DFT results

With r2SCAN+D4, we obtain for Ga2Se5 (C2/m, #12) a formation enthalpy of -0.46 eV atom⁻¹. Calculations on Pb16Zn4Ti4Nb7SbO48 (Cm, #8) with r2SCAN yield a net spin moment of 0.00 μB/atom. Calculations on Hg2SiO4 (Pnma, #62) with HSE06 yield a calculated VBM–CBM gap of 1.82 eV. With HSE06, we obtain for CuGeAsS (R3m) a calculated VBM–CBM gap of 0.45 eV. Calculations on a (011)-oriented CaGdZn4 surface (Imm2, #44) with RPBE yield a RPBE adsorption energy of OH of -1.44 eV, an adsorption energy of atomic chlorine at the GGA-RPBE level of -2.23 eV and a ΔE(*Cl) − ΔE(*OH) (GGA-RPBE) of -0.781 eV. Calculations on Y5Sb4Se (Immm) with r2SCAN yield a shear elastic modulus of 43 GPa and a Young's modulus E of 105 GPa. With r2SCAN, we obtain for interstitial Si in Ti4Ta2C5 (C2/m) an interstitial silicon binding energy of -2.57 eV, a relaxation volume of one Si interstitial of 12.7 Å^3 and a difference in total cell magnetic moment (with minus without one interstitial Si atom) of 0.00 Bohr magnetons. Calculations on a (101)-oriented Ti4ON surface (I41md, #109) with r2SCAN (remark: on the Ti3O side of (101), next to Ti) yield a r2SCAN E_act for H2_ads dissociation of 0.07 eV, an EFS(H2 dissociation, adjacent fragments, r²SCAN) of -2.34 eV and a r2SCAN saddle-point energy for H2 dissociation of -0.25 eV.